Q: What does hybrid DFT (HSE06) give for titanium substituting for scandium (next to 2 Hf, 9 Sc and 1 Zr) in Sc-Hf-Zr compound Sc8Hf2Zr (P-1) (substitution level 1/24)?
A: The substitution energy is 0.2 eV.

Task: estimate the HSEsol result for ordered ScSBr0.5I0.5 (Pmm2).
Answer: calculated band gap 2.7 eV

Task: estimate the DFT (r2SCAN) result for a (110)-oriented surface of Mg-Zr-Rh compound Mg2ZrRh (P4mm) (film 6.9 angstroms in thickness).
Answer: mean distance to the nearest neighbour 2.775 Å, distance between the film's outermost nuclei 4.692 Å and shortest distance between two atoms 2.574 Å

Task: estimate the HISS+SOC result for a (101)-oriented YGeS surface (P4/nmm) (film 10.3 angstroms in thickness).
Answer: work function 4.3 eV

Task: estimate the DFT (PBEsol) result for lead cadmium sulfide (PbCdS2) (P1).
Answer: calculated widest gap near the Fermi level 0.847 eV and calculated gap between filled and empty levels 0.847 eV

Q: What does WC give for the (001) surface of Sc4In2O (I4/mmm) (7.5 Å film)?
A: The density of states within about 0.2 eV of the Fermi level is 0.598 states/eV per atom.

Q: What does HSE06+D3(BJ) give for a two-dimensional structure of Ga6Te2Se3S (Cm) (1-layer-thick film) (remark: doubtful)?
A: The ionization energy is 6.0 eV.

Task: estimate the DFT (PBEsol) result for a (010)-oriented Cs2Cd2SPo2 surface (C2/m) (film 7.1 angstroms in thickness).
Answer: ionization energy 4.3 eV

Q: What does HSEsol give for a neutral missing aluminum atom in La-Y-Ga-Al compound LaYGa2Al2 (P-3m1) (24-atom supercell)?
A: The density of states within about 0.4 eV of the Fermi level is 0.481 states/eV per atom.

Q: What does r2SCAN+rVV10 give for a (100)-oriented Sn3TeSe3 surface (P21/m) (film 8.8 angstroms in thickness) (remark: doubtful: it includes the strain energy of another functional's geometry)?
A: The surface energy is 0.2 J/m2.

Q: What does HSE12s give for selenium substituting for arsenic (next to 1 Al and 3 Ga) in Ga2Al4N3As3 (P3m1) (substitution level 1/9)?
A: The density of states within about 0.4 eV of the Fermi level is 0.095 states/eV per atom.

Q: What does MACE-MPA-0 (machine-learned potential) give for ordered LaZnSi0.5Ge0.5 (C2221)?
A: The shear modulus (Hill average) is 48.33 GPa, the Young's modulus (Hill average) is 117.3 GPa, the highest zone-centre vibration of the computed cell is 314.6 cm⁻¹, the energy of mixing from LaZnSi and LaZnGe in the I-4m2 structure is 2.798 meV/atom, the Poisson's ratio (Hill average) is 0.214 and the longitudinal speed of sound in a polycrystal is 4.651 km/s.

Q: What does DFT (r2SCAN) give for zinc substituting for gallium (site 3 of 4) in Ga4B3As7 (Cm) (substitution level 1/12)?
A: The lattice constant a is 6.455 Å, the lattice constant b is 3.729 Å, the lattice constant c is 21.88 Å, the mean distance from the doped site to its 4 nearest neighbours is 2.365 Å and the change in volume per atom is -0.461 %.

Task: estimate the DFT (PBEsol) result for a (100)-oriented surface of Rh-Ni-Cu compound RhNiCu2 (I-4m2) (film 5.5 angstroms in thickness).
Answer: surface energy 2.3 J/m2

Q: What does r2SCAN-L give for sulfur substituting for fluorine (7-fold site) in strontium silver fluoride (SrAg6F8) (R-3) (substitution level 1/16)?
A: The calculated widest gap near the Fermi level is 0.875 eV and the calculated gap between filled and empty levels is 0.000 eV.

Task: estimate the DFT (PBEsol) result for a neutral missing hafnium atom in a sheet of HfVS2Se2 (36-atom supercell).
Answer: height between the outermost atoms 3.083 Å, mean outward shift of the defect site's first shell of neighbours -0.085 Å and largest shift of a host atom 0.224 Å